DFT results

Crystal	Space group	System	Theory	Remark	Result
niobium disilicide	P6222	Mo_Si	RPBE on r2SCAN geometries	not checked against measurements	solution energy (against bulk Mo and bulk Si) 2.34 eV
TiSi2	Fddd	Os on Ti's site	PBEsol on r2SCAN geometries	not checked against measurements	solution energy (against bulk Os and bulk Ti) 0.76 eV
amorphous Nb2O5 network	-	one H2O molecule, most stable location in one simulation box, center-to-nearest-atom distance in undisturbed glass: 2.54 Å, shortest contact: H···O 1.55 Å	r2SCAN+rVV10	not checked against measurements; a learned potential made the glass; for the intact gas, which may also react with the glass	solution energy (from the free gas, negative if bound) -1.51 eV; zero-point correction to the solution energy 0.10 eV
zirconium	P63/mmc	F_i, preferred site, F with 6 Zr nearest neighbors, HF as F source and H2 as by-product	r²SCAN	not checked against measurements	solution energy (without zero-point energy) -1.42 eV; solution energy (with zero-point energy) -1.48 eV
Ga atom dissolved interstitially in amorphous Cu50Ta50	-	starting positions at the largest voids, after relaxation, mean over sites	RPBE on r2SCAN geometries	not checked against measurements; a learned potential made the glass	solution energy (against bulk Ga) 0.00 eV; solution energy at the easiest hop's saddle (against bulk Ga) 0.79 eV
nickel monosilicide	Pnma	Cd_Ni	r²SCAN	not checked against measurements	solution energy (against bulk Cd and bulk Ni) 3.65 eV
hafnium nitride	Fm-3m	Fe_Hf, chemical potentials bounded by the elemental phases or spontaneous vacancy formation, competing compounds not considered	PBEsol on r2SCAN geometries	not checked against measurements	solution energy (Hf-rich, Fe from bulk Fe) 3.15 eV; solution energy (N-rich, Fe from bulk Fe) 1.25 eV
Be atom dissolved interstitially in amorphous WSi2	-	starting positions at the largest voids, after relaxation, mean over sites	r²SCAN	not checked against measurements; a learned potential made the glass; the glass settled further at some sites	solution energy (against bulk Be) -0.02 eV